Computed values

According to r2SCAN on HSE06 geometries, In on Si's site in 4H-SiC (P63mc) (4H polytype, charge 0, spin 1/2, on the hexagonal site of Si, about C1 symmetry, nucleus: C with 3 Si at 1.85 to 1.86 Å and 1 In at 2.18 Å, with the most spin) (remark: in a test radical the isotropic part was over 25% off the all-electron value) has an isotropic ¹³C hyperfine coupling a of 37.9 MHz and an axial ¹³C hyperfine coupling b (A∥ = a + 2b) of 25.2 MHz.
At the PBEsol on HSE06 geometries level, nitrogen at an interstitial site in cubic diamond (carbon) (charge 0, spin 1/2, about C2v symmetry, nucleus: C with 1 N at 1.38 Å and 3 C at 1.49 to 1.60 Å, 2.17 Å from the atom with the most spin, mean of 2 alike) shows an isotropic ¹³C hyperfine coupling a of 59.8 MHz, an axial ¹³C hyperfine coupling b (A∥ = a + 2b) of 5.00 MHz and a net spin on the atom (in its Voronoi cell) of 0.036 electrons.